{"compound": "Co₅Ga₆(001) surface", "space_group": "Immm", "system": "6.0 Å film", "method": "SOGGA", "workfunction [eV]": 4.75}
{"compound": "Hf2AlB6", "system": "(10-10) film, about 9 Å thick ({11-20} on the underlying hexagonal axes), with Zr for the outermost Hf", "method": "HSE06 hybrid DFT", "workfunction [eV]": 4.04}
{"compound": "IrMgZn₂(100) surface", "space_group": "I4/mmm", "system": "5.7 Å film", "method": "r2SCAN meta-GGA", "workfunction [eV]": 4.43}
{"compound": "CuAu5Sn4", "space_group": "I4", "system": "(110) surface, 17.8 Å film", "method": "N12", "workfunction [eV]": 4.02}
{"compound": "Zr4CuC2N", "space_group": "R-3m", "system": "(11-20) surface, 4.9 Å film", "method": "SOGGA", "workfunction [eV]": 3.13}
{"compound": "Ag₂Al₈Cu₃(110) surface", "space_group": "Cmmm", "system": "20.5 Å film", "method": "HSEsol", "remark": "doubtful", "workfunction [eV]": 4.46}
{"compound": "CuP₄", "system": "(010) film, about 7 Å thick, with Sb for the outermost P", "method": "DFT (PBEsol)", "workfunction [eV]": 4.29}
{"compound": "IrRh2In4", "space_group": "R-3m", "system": "(10-11) surface, 7.7 Å film", "method": "SCAN+rVV10", "workfunction [eV]": 4.26}
{"compound": "SrPdSb", "space_group": "P-6m2", "system": "(11-20) surface, 6.8 Å film", "method": "TASK", "workfunction [eV]": 3.42}
{"compound": "dizirconium carbide (Zr₂C)", "system": "(001) film, about 9 Å thick, with Ti for the outermost Zr", "method": "r2SCAN meta-GGA", "workfunction [eV]": 3.67}
{"compound": "Hf2CoSn", "space_group": "P21/m", "system": "(010) surface, 7.2 Å film", "method": "DFT (PBEsol)", "workfunction [eV]": 4.02}
{"compound": "Ga₃Ni₂RhZr₃(101̄0) surface", "space_group": "P6̄2m", "system": "17.9 Å film", "method": "HISS", "remark": "doubtful: the k-mesh, or the interpolation on it, may be too coarse", "workfunction [eV]": 4.02}
{"compound": "Nb6WRh", "space_group": "I4/mmm", "system": "(100) surface, 6.8 Å film", "method": "DFT (PBEsol)", "workfunction [eV]": 4.50}
{"compound": "Ag₂AuMg₃", "system": "(101) film, about 9 Å thick ({310} on the underlying cubic axes)", "method": "optB88-vdW", "workfunction [eV]": 3.89}
{"compound": "Al₃V₂(110) surface", "space_group": "P4/m", "system": "8.5 Å film", "method": "HISS", "workfunction [eV]": 3.97}
{"compound": "NbAu4", "space_group": "I4/mmm", "system": "(101) surface, 8.6 Å film", "method": "HSE06 hybrid DFT", "workfunction [eV]": 4.76}
{"compound": "Sb₃Ti₅(101) surface", "space_group": "I4/mcm", "system": "7.2 Å film", "method": "MS-B86bl", "workfunction [eV]": 3.81}
{"compound": "NiTa2S6", "system": "neutral Ta vacancy in a sheet, 27-atom cell", "method": "DFT-LDA", "remark": "doubtful", "workfunction [eV]": 5.38}
{"compound": "NbSbTi(001) surface", "space_group": "P4/nmm", "system": "17.6 Å film", "method": "DFT (PBEsol)", "workfunction [eV]": 3.94}
{"compound": "PSe₂Y₃(112̄0) surface", "space_group": "P3̄m1", "system": "8.0 Å film", "method": "rMS-RPBEl", "workfunction [eV]": 2.72}
{"compound": "Al₂CeGe₂(112̄0) surface", "space_group": "P3̄m1", "system": "8.5 Å film", "method": "r2SCAN meta-GGA", "remark": "doubtful", "workfunction [eV]": 3.83}
{"compound": "FeTa₂V(110) surface", "space_group": "Fm3̄m", "system": "6.5 Å film", "method": "HSE06 hybrid DFT", "workfunction [eV]": 4.75}
{"compound": "CoSi₂Ti₃(001) surface", "space_group": "Pnnm", "system": "11.2 Å film", "method": "AM05", "workfunction [eV]": 3.62}
{"compound": "Mo2SeTe3", "system": "neutral Te vacancy (site 1 of 3) in a sheet, 36-atom cell", "method": "HSE12", "remark": "doubtful", "workfunction [eV]": 4.43}